Computed values

Formula; Functional; Remark; Result
gas-phase reaction AlMeCl2 + NH3 → AlCl2(NH2) + CH4; PBE0-D3(BJ); "not checked against measurements; the barrier from the reactants' complex may be much higher"; "ΔH^‡ at 298 K for one step, referenced to isolated reactants 1.0 kJ mol⁻¹; activation entropy at 298 K and 1 bar for a single step, relative to separated reactants -154 J/(mol K)"
abstraction HfCl4(g) + CH3(g) → HfCl3(g) + CH3Cl(g); PBE0-D3(BJ)//ωB97X-D3(BJ); "the same calculation in ωB97M-V missed its lab check on activation energies; the saddle lies below the separated products; strong spin-orbit coupling is left out"; enthalpy of the doublet transition state relative to the separated reactants at 298 K 102.8 kJ mol⁻¹